DFT results

GaAlAs₂ in the P-4m2 structure with 6.25% Se occupancy of the As sublattice (1.4×10²¹ cm⁻³), ordered alloy, periodically repeated neutral dopants, lattice constants fixed at the undoped r2SCAN values, no SOC / LAK on r2SCAN geometries (remark: the same calculation in HSE06 missed its lab check; the sampled k-points may miss some valleys) / optical bandgap increase of the undoped host with as many excess electrons in a homogeneous neutralizing background 0.366 eV / electron optical effective mass (undoped host, same electron concentration, jellium background) 0.386 m0 / bare plasma frequency ω_p of the dopant-free host with equally many electrons in jellium 2.21 eV